First-principles data

monoclinic ZrO2 (space group P21/c), Ca on Zr's site next to Si on Zr's site, charge -2 / r²SCAN (remark: such values missed their lab check) / initial-state O 1s binding-energy shift from the perfect crystal (one atom 3.0 Å from the defect's centre, the higher in value of 2 sorts there): -0.08 eV / initial-state O 1s binding-energy shift from the perfect crystal (one atom 3.1 Å from the defect's centre): -0.75 eV / initial-state O 1s binding-energy shift from the perfect crystal (one atom 3.5 Å from the defect's centre): -0.65 eV / initial-state O 1s binding-energy shift from the perfect crystal (one atom 3.8 Å from the defect's centre, the lower in value of 2 sorts there): -1.09 eV / initial-state O 1s binding-energy shift from the perfect crystal (one atom 3.8 Å from the defect's centre, the higher in value of 2 sorts there): -0.16 eV / initial-state O 1s binding-energy shift from the perfect crystal (one atom 3.9 Å from the defect's centre, the lower in value of 2 sorts there): -0.68 eV
monoclinic hafnia (space group P2$_{1}$/c), Ti-In pair (Ti$_\text{Hf}$–In$_\text{Hf}$), in the q = -1 charge state / r²SCAN (remark: such values missed their lab check) / initial-state O 1s binding-energy shift from the perfect crystal (one atom 4.1 Å from the defect's centre, the higher in value of 2 sorts there): -0.30 eV
HfZrO4 (space group Pc), Al on Hf's site next to Y on Hf's site, polar orthorhombic phase, Hf and Zr in alternate (001) planes, charge -2 / r²SCAN (remark: such values missed their lab check) / initial-state O 1s binding-energy shift from the perfect crystal (one atom 3.2 Å from the defect's centre): -0.53 eV / initial-state O 1s binding-energy shift from the perfect crystal (one atom 3.4 Å from the defect's centre, the lower in value of 2 sorts there): -0.44 eV / initial-state O 1s binding-energy shift from the perfect crystal (one atom 3.4 Å from the defect's centre, the higher in value of 2 sorts there): -0.20 eV / initial-state O 1s binding-energy shift from the perfect crystal (one atom 3.5 Å from the defect's centre, the lower in value of 2 sorts there): -0.83 eV / initial-state O 1s binding-energy shift from the perfect crystal (one atom 3.5 Å from the defect's centre, the higher in value of 2 sorts there): -0.45 eV / initial-state O 1s binding-energy shift from the perfect crystal (one atom 3.9 Å from the defect's centre): -0.49 eV
beta-gallium(III) oxide (space group C2/m), Ti-Li pair (Ti$_\text{Ga}$–Li$_\text{Ga}$), -1 charge state, on the gallium site with 6 oxygen neighbors between 1.94 and 2.07 Å / r²SCAN (remark: such values missed their lab check) / initial-state O 1s binding-energy shift from the perfect crystal (one atom 3.3 Å from the defect's centre, the lower in value of 2 sorts there): -1.37 eV / initial-state O 1s binding-energy shift from the perfect crystal (one atom 3.3 Å from the defect's centre, the higher in value of 2 sorts there): -0.03 eV / initial-state O 1s binding-energy shift from the perfect crystal (one atom 3.4 Å from the defect's centre): -1.08 eV / initial-state O 1s binding-energy shift from the perfect crystal (one atom 3.5 Å from the defect's centre): -0.35 eV
argutite (germania), F-Al pair (F$_\text{O}$–Al$_\text{Ge}$), in the q = 0 charge state / r²SCAN (remark: such values missed their lab check) / initial-state O 1s binding-energy shift from the perfect crystal (mean over 4 atoms 2.9 Å from the defect's centre): 0.15 eV / initial-state O 1s binding-energy shift from the perfect crystal (mean over 2 atoms 3.5 Å from the defect's centre): 0.21 eV / initial-state Ge 2p binding-energy shift from the perfect crystal (one atom 3.6 Å from the defect's centre): -0.20 eV / initial-state O 1s binding-energy shift from the perfect crystal (one atom 4.6 Å from the defect's centre): 0.31 eV
bixbyite indium(III) oxide (space group Ia$\bar{3}$), Ti-Ga pair (Ti$_\text{In}$–Ga$_\text{In}$), +1 charge state, on the indium site with 6 oxygen neighbors between 2.13 and 2.23 Å / r²SCAN (remark: such values missed their lab check) / initial-state O 1s binding-energy shift from the perfect crystal (one atom 2.9 Å from the defect's centre, the lower in value of 2 sorts there): 0.25 eV / initial-state O 1s binding-energy shift from the perfect crystal (one atom 2.9 Å from the defect's centre, the higher in value of 2 sorts there): 0.44 eV / initial-state O 1s binding-energy shift from the perfect crystal (one atom 3.6 Å from the defect's centre): 0.45 eV / initial-state O 1s binding-energy shift from the perfect crystal (one atom 3.8 Å from the defect's centre): 0.44 eV / initial-state O 1s binding-energy shift from the perfect crystal (one atom 3.9 Å from the defect's centre): 0.36 eV / initial-state O 1s binding-energy shift from the perfect crystal (one atom 4.0 Å from the defect's centre): 0.20 eV
cubic Sc2O3 (space group Ia-3), Zr on Sc's site next to a vacancy of Sc, charge -2, on the Sc site with 6 O at 2.12 Å and the Sc site with 6 O at 2.08 to 2.16 Å / r²SCAN (remark: such values missed their lab check) / initial-state O 1s binding-energy shift from the perfect crystal (one atom 3.1 Å from the defect's centre): -0.20 eV / initial-state O 1s binding-energy shift from the perfect crystal (one atom 3.6 Å from the defect's centre): -0.13 eV / initial-state O 1s binding-energy shift from the perfect crystal (one atom 3.7 Å from the defect's centre): -1.14 eV / initial-state O 1s binding-energy shift from the perfect crystal (one atom 3.8 Å from the defect's centre): -1.14 eV